First-principles data

AlAsGa₂In₃N₅ [P3m1, trigonal] by r2SCAN meta-GGA (remark: doubtful: it includes the strain energy of another functional's geometry) -> excess enthalpy over a mechanical mixture of P3m1 In₃Ga₂AlAs₆ and P3m1 In₃Ga₂AlN₆ 165.5 meV atom⁻¹